Calculated properties

Compound & Symmetry & Theory & Remark & Result \\
\hline
zinc-blende SiGe & F-43m, cubic & GGA-PBE & - & shear modulus (VRH average) 56.20 GPa; Hill Young's modulus EH 134.5 GPa; C11 130.6 GPa; C12 45.69 GPa; C44 67.83 GPa; Hill-averaged Poisson ratio 0.197 \\
Hg2SSe & P3m1, trigonal & GGA-PBEsol & doubtful & shear modulus (VRH average) 14.04 GPa; Hill Young's modulus EH 38.81 GPa; C11 74.01 GPa; C12 48.90 GPa; C13 39.61 GPa; C33 87.93 GPa \\